Simulation summary

## Y2Lu2S3O3 in C2, monoclinic
r2SCAN results
remark: doubtful: the cell and its end members may not have kept one structure
energy of mixing from YLuO3 and YLuS3 in the R32 structure: 137.7 meV/atom